First-principles data

Task: estimate the r²SCAN+D3(BJ)-ATM result for the (11-20) surface of corundum-type V2O3 in R-3c (4.8 Å film).
Answer: DOS near EF (about ±0.2 eV) 0.256 states/eV per atom, spin polarization near EF 100 % and largest local magnetic moment (spin contribution) 1.910 Bohr magnetons